DFT results

With r2SCAN+D3(BJ)-ATM, we obtain for a sheet of S1 Se7 Sn4 [Pm] (2 layers) a cleavage energy E_cl of 0.25 J m-2. Calculations on a sheet of Mo1 Se1 Te1 [Pmn2_1] (2 layers) with rVV10 yield a cleavage energy E_cl of 0.40 J m-2. Calculations on a sheet of WO2 [R3m] (1 layer) with PBE+D3(BJ) yield a cleavage energy E_cl of 0.47 J m-2. With rev-vdW-DF2, we obtain for a sheet of PbSi4C4Sn [R3m] (1 layer) a cleavage energy E_cl of 0.52 J m-2.